DFT results

At the DFT (LDA) level, a two-dimensional crystal of TiSnS₄ in P2/m, monoclinic (2 layers) (remark: doubtful) shows a DOS near E_F (about ±0.2 eV) of 0.168 states/eV per atom.
According to DFT-PBE, Ni₂AlAs(100) surface in Pmn2₁, orthorhombic (3.5 Å film) has a DOS near E_F (about ±0.2 eV) of 0.588 states/eV per atom.
According to DFT-r2SCAN, In₄Te₃(101̄1) surface in R3̄m, rhombohedral (11.1 Å film) (remark: doubtful) has a DOS near E_F (about ±0.2 eV) of 0.296 states/eV per atom.
According to DFT (LDA), a thin film exposing the (100) face of HfSi (about 14 Å thick, with Zr for the outermost Hf) has a DOS near E_F (about ±0.2 eV) of 0.546 states/eV per atom.
According to DFT (LDA), a two-dimensional crystal of HfSeTe in P3m1, trigonal (4 layers) has a DOS near E_F (about ±0.2 eV) of 0.228 states/eV per atom.
According to DFT-PBE, the (10-10) surface of Ni2Ge in P63/mmc (10.5 Å film) has a DOS near E_F (about ±0.2 eV) of 0.703 states/eV per atom.
At the DFT-r2SCAN level, CoMnCTe in Pmn2₁, orthorhombic shows a DOS near E_F (about ±0.2 eV) of 0.431 states/eV per atom, a DOS spin polarization near E_F of -12.44 % and a largest atomic spin magnetic moment of 2.557 Bohr magnetons.
At the DFT-r2SCAN level, the (311) surface of ThB6 in Pm-3m (3.7 Å film) shows a DOS near E_F (about ±0.2 eV) of 0.378 states/eV per atom.
At the DFT-PBE level, HfZrTi₂N₄(100) surface in I4/mmm, tetragonal (6.6 Å film) shows a DOS near E_F (about ±0.2 eV) of 0.415 states/eV per atom.
At the DFT-r2SCAN level, a (001) film of Au (about 10 Å thick) shows a DOS near E_F (about ±0.2 eV) of 0.292 states/eV per atom.
At the rev-vdW-DF2 level, WC-type MoN(112̄0) surface (5.7 Å film) shows a DOS near E_F (about ±0.2 eV) of 0.503 states/eV per atom.
According to rSCAN, CaF2-type PtAl₂(110) surface (16.8 Å film) has a DOS near E_F (about ±0.2 eV) of 0.433 states/eV per atom.